Simulation summary

## Si2Te2I (P-1)
r2SCAN+rVV10 shifted to the HSE06 gap results
refractive index at 589 nm (at 56° from b): 2.73
refractive index at 589 nm (at 17° from c): 2.80
refractive index at 589 nm (at 29° from a): 3.03

## orthorhombic Sr2LaF8 (Immm)
r2SCAN shifted to the HSE06 gap results
refractive index at 589 nm (along a): 1.57
refractive index at 589 nm (along b): 2.64
refractive index at 589 nm (along c): 1.76

## rhombohedral Bi2Te3 (R3m)
r2SCAN+rVV10 shifted to the HSE06 gap results
refractive index at 589 nm (across c): 6.49
refractive index at 589 nm (along c): 6.78
experimental value: Bi2Te3 (R-3m): refractive index = 9 (at 15000 nm); Bi2Te3 (phase not stated): refractive index = 9.2 (single crystal, in the basal plane, over 8-14 um wavelength)

## orthorhombic K8P2Po (Immm)
r2SCAN+rVV10 shifted to the HSE06 gap results
refractive index at 589 nm (along a): 2.58
refractive index at 589 nm (along b): 2.52
refractive index at 589 nm (along c): 2.70